Simulation summary

Formula	Space group	System	Method	Average nearest-neighbor distance ⟨d_NN⟩ [Å]	Distance between the top and bottom atomic planes of the slab [Å]	Shortest interatomic contact [Å]
Zn2Ge3O8	C2/m	(100) surface, 14.4 Å film	DFT-HSE06	1.878	12.49	1.846
Mo8WTa2(001) surface	C2/m	13.6 Å thick	DFT-r2SCAN	2.659	12.62	2.501